Calculated properties

r²SCAN+D3(BJ) gives ordered Sn0.8Ge0.2Se2 in C2/m a volume of 25.7 A^3/atom.
EAM (force field) predicts that NiCuAl3 intermetallic in R3m (remark: doubtful: it relaxed to a cell whose proportions differ from the given one's by over 8%) has an elastic stiffness coefficient c44 of 31.40 GPa, a νH of 0.334, a longitudinal sound velocity vl (polycrystalline) of 5.403 km/s, a vt (polycrystal) of 2.695 km/s and a Debye temperature ΘD from the average sound velocity of 367.7 K.
PBEsol+DMFT predicts that O substituting for N (site 4 of 7) in Hf4Zr2TiN7 in R3m (14.3% O) has a largest screened d-shell local moment in the paramagnetic phase of 0.128 Bohr magnetons and a largest unscreened (instantaneous) d-shell local moment of 1.440 Bohr magnetons.
MVS gives TaMoN in Cm a mean density of states in a window of roughly ±0.2 eV centred on EF of 0.576 states/eV per atom and a Fermi velocity averaged over the Fermi surface of 3.551 10⁵ m/s.
DFT-PBEsol gives C3GeS3Si2Zn3 in P31m a hole effective mass (harmonic mean over directions) of 0.551 mₑ, a Hill shear modulus of 81.31 GPa, an E_Hill of 201.9 GPa, a maximum zone-centre vibrational frequency of the computational cell of 717.7 cm^-1, an energy of mixing ΔE_mix (reference states: ZnGeCS and ZnSiCS, both in space group P3m1) of -4.081 meV per atom and a νH of 0.242.
mBEEF gives neutral Va_N (site 3 of 4) in ordered Sn1.5Si1.5N4 in C2 (supercell of 28 atoms) a total spin moment per cell of 0.999 Bohr magnetons and a maximum local spin moment of 0.174 Bohr magnetons.
r²SCAN+SOC predicts that NbPt9Zn2 intermetallic in P4/mmm has a mean density of states in a window of roughly ±0.4 eV centred on EF of 0.596 states/eV per atom.
DFT (LDA) predicts that a (100)-oriented Bi2Se2Te surface in Immm (thickness t = 12.7 Å) has a valence band maximum below the vacuum level of 5.45 eV.
DFT (LDA) predicts that the (110) surface of chalcopyrite AgGaS2 in I-42d (16.0 Å film) has a conduction band minimum below the vacuum level of 4.74 eV.
DFT-HSE06 gives a (0001) film of AuCu2Sn4 (about 9 Å thick (on the ordered crystal's own axes), with Pb for the outermost Sn) a calculated Eg of 0.00 eV.
DFT-r2SCAN predicts that μ-Nb6Ni7 has a volume of 13.7 A^3/atom.
DFT (LDA) gives a (010)-oriented ordered In0.8Ga0.2Te0.6Se0.4 surface in R3m (thickness t = 6.3 Å) (remark: doubtful: it includes the strain energy of another functional's geometry) a specific surface energy of 0.45 J/m².